A gallium–oxygen divacancy in beta-gallium oxide (in its lowest form at each charge) was studied in HSE06 hybrid DFT (remark: not checked against measurements), where its (1-/0) thermodynamic transition level above the valence band edge equals 1.88 eV, its shift per unit pressure of the (0/-1) defect level measured from the valence band edge, ET − EV equals 17 meV/GPa and its pressure derivative of the (0/-1) level depth below the conduction-band minimum equals 29 meV/GPa.